the product complex of the gas-phase protolysis Co(Me-amd)2 + HI → Co(Me-amd)I + HMe-amd (quartet; HMe-amd: N,N'-dimethylacetamidine, Me-amd: N,N'-dimethylacetamidinate) was studied in PW6B95-D3(BJ)//ωB97X-D3(BJ) (remark: not checked against measurements), where its H_rel (298 K, separated reactants as zero) equals -171.2 kJ/mol.
Within DFT-r2SCAN, Co at the Σ5 (310)[001] symmetric tilt grain boundary in fcc Ir (1.07 solute atoms per nm²) (remark: this method missed its lab check; the solute's site lies off the boundary plane) is found to have a most negative segregation energy among the sites, from the most stable site in bulk Ir (negative = attractive) of -0.04 eV.